Calculated properties

Crystal	Space group	System	Theory	Remark	Result
uncovered (111) face of iridium	-	band of the Ir-H stretch of IrH bonded to 9 Ir (one mode per cell) at the reacting site before the step Cl* + H* → HCl (earlier: HCl dissociates at a bond to H), simulation cell of 1.0 nm²	GGA-PBEsol	-	⟨d⟩ of the stretching bonds 1.599 Å
amorphous Ga-Zn oxide (Ga:Zn = 1:5)	-	Ga atom (with a share of the trapped electrons; neighbours O at 1.87, 1.88 and 1.94 Å; nearest metal Zn at 2.44 Å; 1.55 Å from the defect) at an O vacancy (charge 0; the missing O was bonded to 1 Ga and 3 Zn; nearest metals Ga at 1.5 Å, Zn at 1.6 Å, Zn at 2.7 Å, Zn at 2.8 Å and Zn at 3.1 Å)	LAK ΔSCF on r2SCAN geometries	not checked against measurements; a learned potential made the glass	ΔBE(Ga 2p) relative to the Ga mean in the defect-free film -0.85 eV
melt-quenched amorphous InGaZnO4 (quench rate 3 K/ps)	-	Ga atom (bonded to 4 O at 1.82 to 1.95 Å), no defects, quench #6	LAK on r2SCAN geometries	such values missed their lab check; a learned potential made the glass	gallium-71 quadrupolar coupling C_Q 24.8 MHz
c-In2O3	-	erbium at the indium position, 1 × 10²⁰ cm⁻³ defects in the +2 charge state on C2 indium sites, excluding phonon scattering by free carriers	PBEsol (partly with r2SCAN force constants) + T-matrix and Boltzmann transport	the same calculation in r2SCAN missed its lab check on dopants that give free carriers	mean phonon-defect scattering rate τ⁻¹ at 0.5 THz from the mass perturbation VM alone 0.0036 ns⁻¹; mean phonon-defect scattering rate τ⁻¹ at 1 THz from the mass perturbation VM alone 0.063 ns⁻¹; mean phonon-defect scattering rate τ⁻¹ at 1.5 THz from the mass perturbation VM alone 0.39 ns⁻¹; mean phonon-defect scattering rate τ⁻¹ at 2 THz from the mass perturbation VM alone 1.7 ns⁻¹; mean phonon-defect scattering rate τ⁻¹ at 3 THz from the mass perturbation VM alone 13 ns⁻¹; mean phonon-defect scattering rate τ⁻¹ at 4 THz from the mass perturbation VM alone 17 ns⁻¹
single Ag adatom on monolayer h-BN under 1.5% of biaxial tension	-	-	rev-vdW-DF2	the same calculation in r2SCAN+rVV10 missed its lab check on barriers; the search for paths was incomplete; a saddle lies slightly off the traced path	surface migration energy by the hopping mechanism, easiest direction 0.003 eV
the gas-phase protolysis SiCl3F + HCl → SiCl4 + HF	-	-	ωB97X-D3(BJ)	-	entropy of reaction at 298 K and 1 bar -13.3 J/(mol K); ΔZPE_rxn 3.3 kJ/mol
the gas-phase ligand exchange Ga(C2H5)3 + Al(CH3)3 → Ga(C2H5)2(CH3) + Al(C2H5)(CH3)2	-	-	collision theory for hard spheres 5 Å across	not checked against measurements; no saddle was found, and the real rate may be far lower	log10 rate constant (upper bound, cm3 molecule-1 s-1, 100 °C, high-P limit) -9.6; log10 rate constant (upper bound, cm3 molecule-1 s-1, 200 °C, high-P limit) -9.5; log10 rate constant (upper bound, cm3 molecule-1 s-1, 300 °C, high-P limit) -9.5; log10 rate constant (upper bound, cm3 molecule-1 s-1, 400 °C, high-P limit) -9.4
a-In–Ga–Zn–O with cation ratio In:Ga:Zn = 2:1:1	-	O atom (bonded to 2 Ga and 1 Zn; to 1 In, 2 Ga and 1 Zn without the defect; 1.56 Å from the defect) at an O vacancy (charge +2; the missing O was bonded to 1 In, 2 Ga and 1 Zn; nearest metals In at 1.9 Å, Ga at 2.2 Å, Zn at 2.2 Å, Ga at 2.3 Å and Zn at 2.9 Å)	HSE06 on r2SCAN geometries	such values missed their lab check; a learned potential made the glass; the sign means little, as η is near 1	C_Q(¹⁷O) 4.14 MHz
Zr(NEtMe)4 adsorbed on bare GaN(10-10)	-	coverage 0.55 per nm², intact	r2SCAN+rVV10	partly dissociated, with a bond stretched by over 18%	deformation energy of the surface 0.91 eV; ΔE_def of the adsorbate 3.09 eV; adsorbate-surface interaction energy relative to the deformed fragments -8.69 eV; nonlocal dispersion contribution to the adsorption energy -1.22 eV
hydroxylated monoclinic HfO2(001), with 7.6 bridging OH per nm², then modified (OH replaced by Br: 3.8 per nm²)	-	recoil ejection of Br from the surface, Br atom 0.87 Å below the topmost atom, with 2 Br-Hf bonds to the surface, recoil along the outward surface normal, 1.06 nm² cell, 0 K	PBEsol on r2SCAN geometries	not checked against measurements	unrelaxed removal energy of neutral Br (all atoms fixed) 5.48 eV
V-substituted Si3Ge (P-4m2, 6.25% of Ge atoms replaced, dopant density 7.5×10²⁰ cm⁻³)	-	ordered-alloy model without spin-orbit coupling, periodic arrangement of neutral dopant atoms, undoped bulk r2SCAN cell dimensions	LAK on r2SCAN geometries	not checked against measurements; the conduction band edge is ill-defined	doping-induced shift of the lowest level of the split conduction band edge (minority spin) -0.276 eV; spectral weight of the lowest component of the split conduction band minimum in the minority-spin channel 30 %; energy shift on doping of the second-lowest component of the split conduction band minimum in the minority-spin channel 0.230 eV; spectral weight of the second-lowest-energy component of the split conduction band minimum in the minority-spin channel 58 %
an NbOI2-type monolayer of TiOI2	-	in a form with no polar shift, on the polar form's lattice	r²SCAN	not checked against measurements	energy relative to the polar phase 266.37 meV per 8-atom cell
CF3C(O)CCOH/Rh(100)	-	-	rev-vdW-DF2	this method missed its lab check	energy of adsorption (negative = exothermic) -4.53 eV; formation energy relative to H2O(g), CH4(g), HF(g) and H2(g) 5.69 eV
wurtzite aluminum nitride	P63mc	Zn–vacancy complex (Zn_{Al}–V_{N}), charge -1, spin 1/2, about Cs symmetry, nucleus: Al with 4 N at 1.87 to 1.90 Å, 5.9 Å from the atom with the most spin, mean of 2 alike	r2SCAN on HSE06 geometries	-	aluminum-27 nuclear quadrupole coupling eQV_zz/h 2.52 MHz; site spin magnetisation (Voronoi-cell integration) 0.007 electrons
rutile tin dioxide	-	substitutional Ti impurity at the Sn site (Ti_{Sn}), neutral charge state	PBEsol (partly with r2SCAN force constants) + T-matrix	not checked against measurements	minimum resonant phonon-scattering frequency, sharp or broad, from the phase shifts δ(ω) 6.6 THz
gas-phase ion-pair formation e⁻ + SnCl2(NMe2)2 → SnCl2(NMe2)⁻ + NMe2⁺ (rearranged) + e⁻	-	-	PBE0-D3(BJ)//ωB97X-D3(BJ)	not checked against measurements	0 K thermochemical threshold energy 4.87 eV
reaction MoCp2Cl2* → Mo(cyclo[CCHCHCHCH])CpCl2* + H* on Mo(110) precovered with 3.4 C2H5 per nm²	-	A = 1.75 nm²	harmonic transition-state theory on rev-vdW-DF2	this method missed its lab check on clean surfaces' barriers; an adsorbed state may be short-lived; it may split as it lands; may be too fast, as any rise to the separated fragments isn't counted; further bonds break past the saddle	log₁₀ of the forward rate constant kf (s⁻¹) at 200 °C 13.0; log₁₀ of the forward rate constant kf (s⁻¹) at 300 °C 13.1; log₁₀ of the forward rate constant kf (s⁻¹) at 400 °C 13.1
a bilayer of GaSe-type GaInS2 (S-Ga-In-S from the bottom) on SnSe2 in AbC BccB stacking	-	sites lettered from the bottom, anions in capitals, strained to a common lattice	r2SCAN+rVV10	not checked against measurements	energy relative to AbC AbbA stacking 1.62 meV per unit cell; spacing of the atomic planes bounding the van der Waals gap 3.175 Å; potential step (top vacuum minus bottom vacuum) -319.1 mV; interlayer shear mode frequency in the rigid-layer approximation 14.4 cm-1; rigid-layer LBM frequency 27.2 cm-1; sheet density of electrons donated by the lower layer to the upper layer -0.99 ×10¹² cm⁻²
a Ga vacancy near the interface of HfO2 on GaN(0001)	-	0.9 Å into the GaN from interface 1, the Ga face, (0001), of GaN against HfO2, at a site bonded to 3 N + 1 O	HSE	one site in one model; this method missed its lab check	effective electron correlation energy, U_eff, of the defect in charge state -2 0.43 eV
amorphous In-Ga-Zn oxide (In:Ga:Zn = 1:2:1)	-	O atom (neighbours Ga at 1.89 Å (which has 4 O), Ga at 1.93 Å (4 O), Zn at 2.04 Å (4 O), Zn at 2.12 Å (4 O); 2.56 Å from the defect) at an O vacancy holding one H (charge +1; as H on metal; the missing O was bonded to 2 Ga and 1 Zn; nearest metals Ga at 1.7 Å, Zn at 2.2 Å, Ga at 2.9 Å, Ga at 3.0 Å and Zn at 3.3 Å)	r²SCAN	such values missed their lab check; a learned potential made the glass; includes a lasting rearrangement of the glass; the sign means little, as η is near 1	C_Q(¹⁷O) 3.19 MHz; ηQ 0.91
beta-gallium oxide	C2/m	substitutional K impurity at the Ga site (K_{Ga}), 4-fold O-coordinated Ga site, mean distance 1.84 Å, total magnetic moment 4 μB for q = +2 and 3 μB for q = +1, metastable configuration for q = +1	HSE	the same atoms are lower as another defect; the spin is unsure; the host also self-traps holes; such barriers missed their lab check, and real ones can be far lower	classical hole-capture energy barrier from the crossing of the configuration-coordinate curves, initial charge +1 0.14 eV
amorphous La2Si2O7 network	-	reaction Si-O + H2 → Si-H + H-O of one molecule with one Si-O bond, at one 1.64 Å bond selected for low product energy, attacked Si coordinated by 4 O, leaving O by 1 Si and 2 La, its other bonds at 96° and 108° to the breaking bond	transition-state theory on r2SCAN+rVV10	not checked against measurements; a learned potential made the glass; other bonds change too; may be several orders of magnitude too high; the search is unsure in glasses with a metal; the highest of 3 saddles; includes the molecule's move from another atom, where it may react more easily; a higher saddle may lie on the way; no tunnelling or back reaction	log10(k/s⁻¹) at 25 °C, with the molecule already next to the bond -7.1
amorphous gallium-zinc oxide (1:1 Ga:Zn)	-	Ga atom (bonded to 4 O; 3.63 Å from the defect) at an O vacancy holding two H (charge 0; as two H on metals; the missing O was bonded to 2 Ga and 1 Zn; nearest metals Ga at 1.7 Å, Ga at 2.9 Å, Ga at 3.1 Å, Zn at 3.6 Å and Ga at 3.7 Å)	r²SCAN	not checked against measurements; a learned potential made the glass; includes a lasting rearrangement of the glass; with the core hole its sign may differ	initial-state contribution to the Ga 1s binding energy shift from the average over Ga atoms in the defect-free film -0.25 eV; Ga 1s binding energy shift without final-state effects, relative to the same atom in the absence of the defect 0.01 eV
initially bare ZrN(100) after substitution of 1.2 N per nm², each by 3 F	-	reaction N(surface) + 3/2 F2(g) → 3 F(surface) + 1/2 N2(g), cell area 0.84 nm²	RPBE//r2SCAN+rVV10	not checked against measurements	mean energy of reaction for building up this coverage from zero -11.03 eV